{"compound": "non-crystalline In–Ga–Zn oxide with [In]:[Ga]:[Zn] = 4:2:3", "system": "In atom (bonded to 4 O; to 5 O without the defect; 3.08 Å from the defect) at an O vacancy (charge +2; the missing O was bonded to 2 In and 2 Zn; nearest metals Zn at 2.3 Å, In at 2.5 Å, Zn at 2.6 Å, In at 3.1 Å and In at 3.3 Å)", "method": "HSE06 on r²SCAN geometries", "remark": "such values missed their lab check, which had only other elements; a learned potential made the glass", "quadrupole coupling C_Q of ¹¹⁵In [MHz]": 379}
{"compound": "(3-aminopropyl)triethoxysilane adsorbed on Ru(0001), with a full layer of H in fcc hollows", "system": "molecularly adsorbed at 0.63 per nm²", "method": "r²SCAN+rVV10", "remark": "at best metastable, as a reacted form is lower in r2SCAN+rVV10", "shortest bond from adsorbate N to surface Ru [Å]": 2.33, "largest change in C-C bond length on adsorption [Å]": 0.015, "largest change in Si-O bond length on adsorption [Å]": -0.011}
{"compound": "bare C54-TiSi2(001)", "system": "reaction Ru(EtCp)(NC4H4) → C11H12NRu* + H* (by C-H scission; Ru(EtCp)(NC4H4) = (ethylcyclopentadienyl)(pyrrolyl)ruthenium), 1.57 nm² cell, gas at 10 Pa", "method": "transition-state theory on r²SCAN+rVV10", "remark": "this method missed its lab check on sticking probabilities; assumes that the H is carried off; other bonds change too; the adsorbed molecule has a nearly broken bond; the slab has a lower form", "log10 of the net rate per site in s⁻¹, ignoring competing reactions (150 °C)": 2.5, "log10 of the net rate per site in s⁻¹, ignoring competing reactions (250 °C)": 4.0, "log10 of the net rate per site in s⁻¹, ignoring competing reactions (350 °C)": 4.1, "log10 of the net rate per site in s⁻¹, ignoring competing reactions (450 °C)": 4.1}
{"compound": "a-SiO2 slab with 4.1 surface OH per nm²", "system": "reaction [C8H11O2Si]* + Ru(tmm)(CO)3 → [C8H11O2Si]Ru(tmm)(CO)2* + CO (Ru(tmm)(CO)3 = tricarbonyl(trimethylenemethane)ruthenium) at a full inhibitor layer of trimethoxy(phenyl)silane (bound by SiPh(OMe)3 + H* → SiC8H11O2* + CH4O; 2.1 per nm²), 1.45 nm² of surface per supercell", "method": "r²SCAN+rVV10", "remark": "an unconfirmed saddle; one patch of a glass that a learned potential made; the slab has a lower form", "reacting Ru-O distance at the transition state [Å]": 2.73, "reacting Ru-C distance at the transition state [Å]": 2.86}
{"compound": "gas-phase ion-pair formation e⁻ + MoCl3(NEt2) → MoCl3⁻ + NEt2⁺ (rearranged) + e⁻", "method": "PBE0-D3(BJ)//ωB97X-D3(BJ)", "remark": "not checked against measurements", "thermochemical threshold energy at 0 K [eV]": 5.63}
{"compound": "reduced-density amorphous InGaZnO4 (ρ = 5.24 g cm⁻³)", "system": "O atom (bonded to 1 Ga and 2 Zn; 3.13 Å from the defect) at interstitial H (charge -1; as H on metal; nearest metals Zn at 1.6 Å, Zn at 1.8 Å, Zn at 3.3 Å, Ga at 3.4 Å and Ga at 3.7 Å)", "method": "LAK on r²SCAN geometries", "remark": "such values missed their lab check; a learned potential made the glass; usually not the lowest form at this charge", "quadrupole coupling C_Q of ¹⁷O [MHz]": 4.28}
{"compound": "bond-breaking step that turns adsorbed CH2NH into adsorbed CHNH plus hydrogen adatom on Co/Si-terminated CoSi2(110)", "method": "harmonic transition-state theory on r²SCAN+rVV10//rev-vdW-DF2", "remark": "the same calculation in rev-vdW-DF2 missed its lab check on barriers", "log10 of the forward rate constant in s⁻¹ (200 °C)": 8.0, "log10 of the forward rate constant in s⁻¹ (300 °C)": 8.8, "log10 of the forward rate constant in s⁻¹ (400 °C)": 9.4, "log10 of the backward rate constant in s⁻¹ (300 °C, per site at unit coverages)": 9.6, "log10 of the reaction probability per collision from the gas (300 °C)": 0.0}
{"compound": "clean Mo(110)", "system": "MoO2Br2 adsorbed on a full inhibitor layer of acetylacetone (enol) (bound by Hacac → C5H7O2* + ½ H2; 3.3 per nm²), 1.54 nm² of surface per supercell", "method": "optB88-vdW//r²SCAN+rVV10", "remark": "not checked against measurements; it binds more strongly between the inhibitors; the adsorbed precursor is ionized, so this holds only at about one per cell", "molecular adsorption energy (negative if bound) [eV]": -0.88}
{"compound": "substitutional C on the N site (C_N) in freestanding monolayer h-BN", "method": "rev-vdW-DF2", "remark": "not checked against measurements", "formation energy when neutral (from graphite and N2 gas) [eV]": 4.37}
{"compound": "SiI3N(CH3)2 adspecies on the Si termination of tetragonal WSi2(112)", "method": "rev-vdW-DF2", "shortest bond from adsorbate N to surface Si [Å]": 2.15, "C-N bond length within the adsorbate [Å]": 1.50, "N-Si bond length within the adsorbate [Å]": 1.84, "longest Si-I bond length within the adsorbate [Å]": 2.48}
{"compound": "amorphous WO3 with 4.1 OH per nm² (a model of tungsten's native oxide), carrying the product of O-H* + MoO2Cl2 → O-MoO2Cl* + HCl", "system": "H2 adsorbed, supercell area 1.46 nm², p_gas = 10 Pa", "method": "transition-state theory on HSE06-D3(BJ)//r²SCAN+rVV10", "remark": "not checked against measurements; one patch of a glass that a learned potential made; the precursor's own reaction is doubtful", "log10 of the equilibrium fractional coverage by the intact molecule, ignoring reactions (250 °C)": -7.0}
{"compound": "gas-phase ion-pair formation e⁻ + GaH3(NMe3) → GaH3⁻ + NMe3⁺ + e⁻", "method": "r²SCAN-D4//ωB97X-D3(BJ)", "remark": "not checked against measurements", "thermochemical threshold energy at 0 K [eV]": 8.13}
{"compound": "a free-standing (001) film of 6 cation layers cut from anatase (I41/amd) TiO2", "system": "2×2 cell, with 1 × (O replaced by 2 F) on each face per 57 Å² cell", "method": "one-shot HSE06 on r²SCAN+rVV10 orbitals and geometries", "remark": "not checked against measurements; these methods wrongly put other TiO2 phases below rutile", "energy relative to the bulk rutile (P42/mnm) phase and free HF and H2O at 0 K [meV per cation]": 50.8, "energy of the crystal that it was cut from relative to the bulk rutile (P42/mnm) phase [meV per cation]": -90.5}
{"compound": "gaseous Si(SiMe3)F2⁻", "system": "singlet, anion of: difluoro(trimethylsilyl)silicon", "method": "ωB97X-D3(BJ)", "zero-point energy [eV]": 3.150}
{"compound": "adsorbed MoO2Cl2 on bare Co(0001)", "system": "coverage 1.19 per nm², reacted: split into MoO2Cl (on Co) and Cl (on Co), 1 Mo-Cl bond opened", "method": "vdW-DF2", "remark": "the same calculation in r2SCAN+rVV10 missed its lab check; other products may be lower", "reactive adsorption energy from the gas (negative if exothermic) [eV]": -1.54}
{"compound": "gas-phase reaction SiH(OMe)3 → Si(OMe)3 + H", "method": "a collision-limit estimate on ωB97M-V//PBE0-D3(BJ)", "remark": "not checked against measurements", "log10 of an upper bound on the high-pressure rate constant in s⁻¹ (200 °C)": -29.0, "log10 of an upper bound on the high-pressure rate constant in s⁻¹ (300 °C)": -21.0, "log10 of an upper bound on the high-pressure rate constant in s⁻¹ (400 °C)": -15.4}
{"compound": "one Pb atom on defect-free freestanding single-layer 1H-TaS2", "method": "rev-vdW-DF2", "remark": "not checked against measurements", "barrier to pass through the sheet from where it lands [eV]": 6.40}
{"compound": "hydroxylated ZrO2(-111) in the monoclinic phase, with 4.5 bridging OH/nm²", "system": "reaction O-H* + RuCp2 → O-Ru(C5H5)* + CpH (RuCp2 = bis(cyclopentadienyl)ruthenium), supercell area 1.33 nm², p_gas = 10 Pa", "method": "transition-state theory on rev-vdW-DF2//r²SCAN+rVV10", "remark": "this method missed its lab check on sticking probabilities; an upper limit", "log10 of the net rate per site in s⁻¹, ignoring competing reactions (150 °C)": -14.7, "log10 of the net rate per site in s⁻¹, ignoring competing reactions (250 °C)": -12.0, "log10 of the net rate per site in s⁻¹, ignoring competing reactions (350 °C)": -10.1, "log10 of the net rate per site in s⁻¹, ignoring competing reactions (450 °C)": -8.8}
{"compound": "the gas-phase reaction AlHF2 → AlF + HF", "method": "ωB97M-V//PBE0-D3(BJ)", "remark": "this method missed its lab check", "reaction enthalpy at 298 K [kJ/mol]": 222.1}
{"compound": "bare W(110)", "system": "ordered monolayer of the carboxylic acid C13H10O2 (R-COOH → RCOO* + ½ H2, R = biphenyl-4-yl), 4.72 molecules per nm², 2 per cell", "method": "BEEF-vdW on rev-vdW-DF2 geometries", "remark": "not checked against measurements", "reaction energy per molecule (from the uncoated surface and the gas, negative if favourable) [eV]": -2.33, "work function of the uncoated surface [eV]": 5.06}
{"compound": "zinc-blende InP", "space_group": "F-43m", "system": "interstitial Cu, charge +1", "method": "DFT (PBEsol)", "remark": "rough, as an atom is too loosely held to be harmonic", "on-site force constant of Cu (softest direction) [eV/Å²]": 0.6, "on-site force constant of Cu (intermediate direction) [eV/Å²]": 3.6, "on-site force constant of Cu (stiffest direction) [eV/Å²]": 3.6}
{"compound": "the gas-phase ion-pair formation e⁻ + Ir(CO) → Ir⁻ + CO⁺ + e⁻", "method": "B2GP-PLYP-D3(BJ)//ωB97X-D3(BJ)", "remark": "not checked against measurements", "thermochemical threshold energy at 0 K [eV]": 15.45}
{"compound": "m-hafnium(IV) oxide", "system": "(Si_Hf + N_i) complex, charge 0, spin 1/2, about C1 symmetry, nucleus: O with 1 Si at 1.68 Å and 2 Hf at 2.14 to 2.20 Å, 2.68 Å from the atom with the most spin", "method": "HSE06 hybrid DFT", "remark": "this charge is never the stable one", "net p spin on the atom (in its PAW sphere) [electrons]": 0.010}
{"compound": "short-circuited RuO2(100)/Hf0.5Zr0.5O2(001)/RuO2(100) capacitor with a polar Pca2_1 film and O-terminated electrodes", "system": "8 cation planes thick, ordered alloy, rutile RuO2 strained to fit the film, abrupt single-domain model, polarization counted from cubic fluorite", "method": "r²SCAN+rVV10", "remark": "not checked against measurements; the film became distorted at an interface", "out-of-plane zero-field polarization of the structure in the film's middle (counted from cubic fluorite) [μC/cm²]": 34.8, "out-of-plane strain in the film's middle (relative to the bulk at the same in-plane lattice) [%]": 0.4, "mean out-of-plane polar cation-anion offset in the bulk [Å]": 0.29}